{"formula": "Ti3TaC3", "sg": "Cmcm", "case": "(010) in-plane biaxial strain of +1.6%, no out-of-plane cell relaxation", "xc": "r²SCAN", "remark": "doubtful", "E_strain [meV/atom]": 10.32}
{"formula": "Fe6AlGe", "sg": "P-6m2", "case": "without spin polarization", "xc": "optB88-vdW", "electronic density of states near the Fermi level (within about 0.2 eV) [states/eV per atom]": 2.397}